Simulation summary

2-atom Bi cluster on β-Si₃N₄(101̄0) with 4.5 NH₂ and 4.5 NH per nm², most favorable lying-down configuration | r²SCAN+rVV10 (remark: may include a change of the surface itself) | minimum Bi–Bi distance within the cluster 2.69 angstrom | shortest adsorbate–N(surface) distance 2.60 angstrom | qB(cluster) -0.03 e | μ_spin(cluster), Hirshfeld 0.0 Bohr magnetons | adhesion energy from a single-point free-cluster reference at the supported geometry (positive if bound) 0.78 eV